Formula  Symmetry  System  Theory  Remark  Result
m-ZrO₂ (space group P21/c) with substitutional La at 6.25% and Ge at 3.12% of cation sites plus charge-compensating vacancies at 1.56% of O sites  -  zero pressure, one Zr₂₉La₂GeO₆₃ SQS  HSE06  not checked against measurements  shortest pseudocubic lattice parameter 5.198 Å; intermediate-length cell edge in the pseudocubic setting 5.216 Å; long-axis lattice parameter of the pseudocubic cell 5.362 Å
Sc(CH3NC(CH3)NCH2)(Me-amd)2 adsorbed on Sc/Si-terminated ScSi(010) (axes c < a < b)  -  Me-amd: N,N'-dimethylacetamidinate  rev-vdW-DF2  the program warned about an electronic state  net Bader charge of the adsorbate -1.06 e; change in work function due to adsorption of one adsorbate per 1.6 nm² -0.65 eV; highest harmonic wavenumber of the adsorbate 3067 cm⁻¹
titanium disilicide  Fddd  He bound to the Ti vacancy, 10 Si and 4 Ti around He, counting the energy to form the vacancy, He dissolved from its own gas, removed Ti placed in a pure Ti reservoir  r2SCAN+rVV10 on rescaled r2SCAN geometries  not checked against measurements  E_sol (no ZPE) 5.45 eV; ZPE-corrected solution energy (ZPE from r2SCAN) 5.55 eV
1H-NbS₂ monolayer, free-standing, with one top-side S point vacancy and one Ni atom  -  -  rev-vdW-DF2  the same calculation in r2SCAN+rVV10 missed its lab check  E_bind at the most favourable binding site, free-atom reference, positive when bound 4.61 eV; energy of the transition state for crossing the sheet, with the free atom as zero -2.59 eV; energy change on moving one Ni atom from the bulk to its most stable site 0.26 eV; energy relative to bulk Ni at the transition state for passing through 2.28 eV; energy of the most strongly bound site measured from the adatom state on the pristine sheet -0.04 eV; energy at the through-sheet saddle point with respect to an adatom on the defect-free sheet 1.99 eV
the 180° domain wall on (11-20) in wurtzite GaN  -  the armchair inversion boundary, at +5% biaxial strain across the polar axis  r2SCAN+rVV10  not checked against measurements  wall energy 288.7 mJ/m²; energy barrier for domain-wall motion by one step, per unit area 226.1 mJ/m²; Ec for barrierless motion of the whole domain wall (0 K) 20 MV/cm; ΔP (across the wall) 234.5 μC/cm²
α-cristobalite SiO₂(101) slab terminated by 4.9 single Si–OH groups per nm² of surface  -  etch step (*O)3Si(CF3) + HF(g) + H2O(g) → (*O)2SiF(CF3) + *OH + H2O(g) (HF breaking the Si-O back bond, with H2O as the proton's relay), supercell cross-section 1.63 nm²  HSE06-D3(BJ)//r2SCAN+rVV10  not checked against measurements  ΔE_ads of the co-adsorbed reactant pair (negative if favorable) -1.32 eV; E(separated products) − E(separated reactants) 0.96 eV; reaction energy E_rxn (separated reactants to separated products, best of the sites sampled) -0.32 eV
InGaZnO₄ (amorphous, quench rate = 3 K/ps)  -  O atom (neighbours Ga at 1.93 Å (which has 5 O), Zn at 2.00 Å (4 O), Ga at 2.00 Å (5 O), In at 2.32 Å (6 O); 2.28 Å from the defect) at an O vacancy holding one H (charge -1; as H on metal; the missing O was bonded to 1 In, 1 Ga and 2 Zn; nearest metals Zn at 1.6 Å, Zn at 1.9 Å, Ga at 2.2 Å, In at 2.6 Å and Ga at 3.0 Å)  LAK on r2SCAN geometries  such values missed their lab check; a learned potential made the glass; metals trap two of the electrons, and in HSE06 such forms are almost never as stable as charge +1  C_Q (e²qQ/h) of ¹⁷O 2.00 MHz; quadrupole asymmetry parameter η 0.39
niobium trialuminide  I4/mmm  antisite aluminum on the niobium sublattice, tetragonal D0_22-ordered, space group I4/mmm (No. 139)  r2SCAN + dilute-defect thermodynamics  not checked against measurements  E_f,eff (low T, stoichiometric composition) 2.75 eV
gas-phase Ta(OH)⁺ production via e⁻ + Ta(OH)₂ → Ta(OH)⁺ + OH + 2e⁻  -  -  PBE0-D3(BJ)//ωB97X-D3(BJ)  not checked against measurements; a ground state's spin is unsure  thermochemical threshold at 0 K 12.44 eV
gaseous GeH3(SiH3)  -  name: (silyl)germane  ωB97M-V//ωB97X-D3(BJ)  the ion is at best metastable  Si(3p) character of the attached electron's orbital at the anion's equilibrium geometry 31 %; H(1s) character of the attached electron's orbital at the anion's equilibrium geometry 21 %; Ge(4p) character of the attached electron's orbital at the anion's equilibrium geometry 20 %; Ge(4s) character of the attached electron's orbital at the anion's equilibrium geometry 12 %; Si(3s) character of the attached electron's orbital at the anion's equilibrium geometry 12 %; proportion of the additional electron's orbital in the relaxed negative ion not described by the free atoms' occupied shells 5 %
complex of an O vacancy with extra H and F near the SiO₂/InGaZnO₄ interface (both amorphous, model 2)  -  within non-crystalline InGaZnO₄, 6.6 Å from interface no. 1  HISS  one site in one model; the glass itself may hold the carrier; the same calculation in HSE06 missed its lab check  Et − Ev (+2/0), a-InGaZnO₄ 3.53 eV
adsorbed Au cluster of size n = 5 on Cu(100)  -  most stable structure located, not reacted with the substrate  RPBE  the same calculation in r2SCAN+rVV10 missed its lab check; a larger cell may hold a lower, longer shape  Eb = [n E_adatom/slab − E_cluster/slab − (n − 1) E_slab]/n 0.05 eV; dissociation energy for loss of one atom as an isolated adatom 0.10 eV; E/atom above the bulk metal -0.25 eV; E_bind per atom, free-atom reference (positive = stable) 2.71 eV; E_3 + E_2 − EN (adsorbed clusters, N the total number of atoms) 0.00 eV
single V atom on unsupported 1H-phase MoS₂ monolayer with one substitutional O at an upper-face S site  -  relaxed adsorption geometry, approach from above, periodic sheet of 81 atoms  HSE06+rVV10 on r2SCAN+rVV10 geometries  -  ε_HOMO relative to E_vac on the atom's side -5.09 eV; energy of the lowest unoccupied state referenced to the atom-side vacuum level -4.13 eV
the reaction AlClI* → AlCl* + I* on Al/Sc-terminated Al3Sc(111)  -  -  harmonic transition-state theory on r2SCAN+rVV10//rev-vdW-DF2  the same calculation in rev-vdW-DF2 missed its lab check on barriers  decadic logarithm of the forward rate coefficient in s⁻¹ at 200 °C 12.2; decadic logarithm of the forward rate coefficient in s⁻¹ at 300 °C 12.3; decadic logarithm of the forward rate coefficient in s⁻¹ at 400 °C 12.3; common logarithm of the rate constant of the back reaction in s⁻¹ per site, at 300 °C and unit coverages 9.4
Au atom inserted into amorphous TiN  -  initial guess: largest voids, structure relaxed, mean across sites  r²SCAN  this method missed its lab check; a learned potential made the glass; other atoms move most in some hops; some hops don't start from their lowest state; the glass settled further at some sites; single hops understate the barrier to diffusion  min Em (single hop) 2.57 eV; saddle-point energy of the lowest-barrier hop relative to bulk Au 3.92 eV
N₂H₄ on unpassivated NiSi(010) in Pnma notation (short axis = b)  -  coverage 0.89 × 10¹⁴ cm⁻², molecular state  rev-vdW-DF2  the thin slab distorts; the surface is metastable, as it has a lower form; at best metastable, as a reacted form is lower in r2SCAN+rVV10  shortest bond from adsorbate N to surface Si 1.97 Å
dissociation of SiOC(CF₃)(CHC(CF₃)(O))* into hfac* and Si* on Ru(0001)  -  hfac: hexafluoroacetylacetonate  RPBE//rev-vdW-DF2  not checked against measurements  energy change of the surface reaction, each species adsorbed on its own 0.01 eV
V_O in a-In-Ga-Zn-O (In:Ga:Zn = 1:3:2)  -  EF = EC, 32 sampled sites capable of trapping electrons  r²SCAN  a learned potential made the glass; not checked against measurements  share of sites most stable in charge state 0 53 %; share of sites most stable in charge state +2 47 %
the gas-phase dissociative electron attachment e⁻ + CH3CF2CH3 → CH3CFCH3 + F⁻  -  parent molecule: 2,2-difluoropropane  B2GP-PLYP-D3(BJ)//ωB97X-D3(BJ)  not checked against measurements  thermochemical threshold at 0 K 1.76 eV
amorphous mixed oxide of indium, gallium and zinc in the atomic proportions 1:2:1  -  In atom (neighbours O at 2.09, 2.10, 2.13 and 2.22 Å; H at 2.23 Å; nearest metal Ga at 2.76 Å; 1.84 Å from the defect) at an O vacancy holding one H (charge 0; as H on metal; the missing O was bonded to 1 In, 2 Ga and 1 Zn; nearest metals Ga at 1.7 Å, In at 1.8 Å, Ga at 2.1 Å, Zn at 2.6 Å and Zn at 3.6 Å)  HSE06 on r2SCAN geometries  not checked against measurements; a learned potential made the glass; this method's Ga and In couplings were 30 to 70% too small in two measured radicals; the isotropic part lacks core polarization; this form is never the stable one in HSE06  A_iso(¹¹⁵In) 1470 MHz; principal ¹¹⁵In hyperfine coupling constant of least magnitude 1397 MHz; principal ¹¹⁵In hyperfine coupling constant of intermediate magnitude 1402 MHz; ¹¹⁵In A-tensor principal value (largest by absolute value) 1610 MHz
O₂(ads) → 2 O(ads) on mixed-terminated (Al/Co) CoAl(110)  -  -  harmonic transition-state theory on optB88-vdW//rev-vdW-DF2  the same calculation in rev-vdW-DF2 missed its lab check on barriers; it probably has a faster way to split  decadic logarithm of the forward rate coefficient in s⁻¹ at 200 °C 13.0; decadic logarithm of the forward rate coefficient in s⁻¹ at 300 °C 13.1; decadic logarithm of the forward rate coefficient in s⁻¹ at 400 °C 13.1; common logarithm of the rate constant of the back reaction in s⁻¹ per site, at 300 °C and unit coverages -23.8; log10 of the reactive uptake coefficient per gas-surface collision at T = 300 °C 0.0
gaseous ReOF4⁻  -  singlet, anion of: tetrafluorooxorhenium  PBE0-D3(BJ)//ωB97X-D3(BJ)  -  ΔE_elec(triplet − singlet) 0.24 eV
Lu-substituted wurtzite GaN (33.3% cation-site substitution)  -  film orientation (0001), +1% biaxial strain, Ga₃₂Lu₁₆N₄₈ simulation cell, one quasi-random structure  r2SCAN+rVV10  -  mean qB(Ga) 1.62 e; mean qB(Lu) 1.95 e; mean qB(N) -1.73 e
3R-indium(II) selenide  -  chlorine at an interstitial site  r2SCAN+rVV10  -  net atomic charge of Cl from Bader analysis, defect charge state +1 -0.73 e; net atomic charge of Cl from Bader analysis, defect charge state -1 -0.80 e